First-principles data

We ran LDA on the SrPdGa₂(112̄0) surface (R3̄m) (6.5 Å film) and found that its work function is 3.50 eV.
When the point defect Nᵢ⁰ in Co₂NiAl₃ (P4/mmm) (24-atom cell, from the pure elements) is calculated with PET-OMat-S (machine-learned potential), the formation energy is 1.49 eV.
When the point defect Mg_{In}⁰ in Ca₃Mg₃In₂ (P6̄2m) (24-atom cell, from the pure elements) is calculated with r2SCAN, the formation energy is 1.12 eV.
When the point defect Hᵢ⁰ in YScNb₂Ge₂ (P4mm) (24-atom cell, from the pure elements) is calculated with vdW-DF-cx (remark: doubtful: it includes the strain energy of another functional's geometry), the formation energy is -0.96 eV.
We ran TM on Ag substituting for Cu in CuO (I4/m) (1 in 16) and found that its N(E) within ~0.4 eV of E_F is 0.511 states/eV per atom.
When the point defect Co_{Hg} in cinnabar-type HgTe (1 in 12) is calculated with r2SCAN, the total spin moment per cell is 3 μB and the maximum site-projected spin moment is 2.364 μB.
When KAgF₃ (Pnma) is calculated with AM05, the N(E) within ~0.4 eV of E_F is 0.288 states/eV per atom.
When the point defect Zn_{Ag}⁰ in BaAgZn₂ (R3̄m) (32-atom cell, from the pure elements) is calculated with MACE-MPA-0 (machine-learned potential), the formation energy is 0.04 eV.
When Zn substituting for Mg in MgLaNi2P2 (P-3m1) (1 in 4) is calculated with HSE06, the N(E) within ~0.4 eV of E_F is 0.333 states/eV per atom.
We ran r2SCAN on the point defect In_{Al} (site 2 of 4) in BaCa₃Al₈ (Cm) (1 in 24) and found that its N(E) within ~0.4 eV of E_F is 0.475 states/eV per atom.
We ran r2SCAN on the point defect Pb_{Cu} in Cu₂CrGaO₄ (C2/m) (1 in 8) and found that its unit-cell edge length a is 5.112 Å, its b-axis lattice constant is 2.973 Å, its c is 11.75 Å, its avg. dopant–NN distance (2 neighbors) is 2.227 Å and its relative change in volume per atom is 2.776 %.
When Ag₆Cu (R3̄m) is calculated with HISS, the N(E) within ~0.2 eV of E_F is 0.226 states/eV per atom.